DFT results

DFT (LDA) predicts that a sodium-on-silicon substitution (site 1 of 2) in orthorhombic iron disilicide (1 in every 16 substituted) (remark: doubtful) has a total spin magnetic moment of the cell of 0.001 μ_B and a maximum site-projected spin moment of 0.001 μ_B. DFT-r2SCAN gives a neutral vacant zirconium site (site 2 of 2) in Cr1 N5 Ti2 Zr2 in R3m (40 atoms/cell) (remark: doubtful) a total spin magnetic moment of the cell of 10.27 μ_B. DFT-r2SCAN predicts that a carbon-on-arsenic substitution (site 1 of 2) in As1 Ru1 Se1 in P2$_{1}$ (1 in every 12 substituted) has a total spin magnetic moment of the cell of 1 μ_B and a maximum site-projected spin moment of 0.268 μ_B. SCAN+rVV10 gives a molybdenum-on-aluminum substitution in zinc-blende aluminum monophosphide (1 in every 27 substituted) (remark: doubtful: the moment doesn't fit the electron count, so bands are partly filled on this k-mesh) a total spin magnetic moment of the cell of 2.75 μ_B and a maximum site-projected spin moment of 1.971 μ_B. DFT (LDA) predicts that an iridium-on-tantalum substitution in wolframite-type scandium orthotantalate (Ir doping level: 12.5%) has a total spin magnetic moment of the cell of 2 μ_B and a maximum site-projected spin moment of 1.003 μ_B. DFT-HSE06 gives fergusonite gadolinium orthoniobate a total spin magnetic moment of the cell of 28 μ_B and a maximum site-projected spin moment of 6.843 μ_B. DFT-r2SCAN predicts that a neutral native bromine interstitial in Br6 Cs2 Mn1 Sr1 in P$\bar{3}$m1 (30 atoms/cell) has a total spin magnetic moment of the cell of 14 μ_B and a maximum site-projected spin moment of 4.560 μ_B. DFT-HSE06 predicts that a tungsten-on-rhenium substitution in Cl10 K4 O1 Re2 in Fmmm (1 in every 4 substituted) (remark: not the ground state) has a total spin magnetic moment of the cell of 5 μ_B. SOGGA predicts that a chlorine-on-oxygen substitution (site 3 of 3) in C2 La1 Li1 O6 in C2/c (1 in every 24 substituted) has a total spin magnetic moment of the cell of 1 μ_B and a maximum site-projected spin moment of 0.324 μ_B. DFT (LDA) predicts that a mercury-on-indium substitution (site 2 of 3) in As1 In2 P1 in I2$_{1}$2$_{1}$2$_{1}$ (1 in every 16 substituted) (remark: doubtful) has a total spin magnetic moment of the cell of 0.058 μ_B and a maximum site-projected spin moment of 0.017 μ_B. vdW-DF-cx predicts that a sodium-on-barium substitution in Ba2 Ca1 S3 in P$\bar{3}$m1 (1 in every 8 substituted) (remark: doubtful: the moment doesn't fit the electron count, so bands are partly filled on this k-mesh) has a total spin magnetic moment of the cell of 0.532 μ_B and a maximum site-projected spin moment of 0.059 μ_B. DFT (LDA) predicts that neutral interstitial hydrogen in F6 Ir1 Na1 Rb1 in P312 (27 atoms/cell) has a total spin magnetic moment of the cell of 2 μ_B and a maximum site-projected spin moment of 0.584 μ_B.